DFT results

[r2SCAN+rVV10] InGaZnO₄ (amorphous), reaction Ga-O + NH3 → Ga-NH2 + H-O of one molecule with one Ga-O bond, at one 1.85 Å bond picked for a low product, with the attacked Ga bonded to 5 O, and the leaving O to 1 Ga and 2 In at angles of 97° and 150° to the bond, in the product (remark: a learned potential made the glass; other bonds change too; the attacked bond doesn't fully break): Ga–O distance for the scissile bond (attacked to departing atom) = 2.00 angstrom, Ga···N separation of the attacked centre and the guest molecule's N = 2.02 angstrom, distance of the transferred hydrogen atom from the molecule's nitrogen atom = 3.85 angstrom, distance between the leaving O and the transferred H = 0.98 angstrom